Calculated properties

With r²SCAN shifted to the HSE06 gap, we obtain for trigonal Ta<sub>2</sub>BiK<sub>3</sub>O<sub>9</sub> (P-3m1) an E<sub>onset</sub> (direct absorption, α = 1/μm) of 3.85 eV, a calculated absorption onset energy minus bandgap of 0.87 eV, an E<sub>onset</sub> (direct absorption, α = 10/μm) of 4.18 eV, an α<sub>direct</sub> at λ = 589 nm of 0.00 per μm and a theoretical maximum power conversion efficiency of a 0.5 μm thick solar cell from direct absorption of 0.6 %.
Calculations on monoclinic AlFeSb<sub>6</sub> (C2/m) with r²SCAN+rVV10 yield a DOS at E<sub>F</sub> with SOC of 0.34 per eV per atom.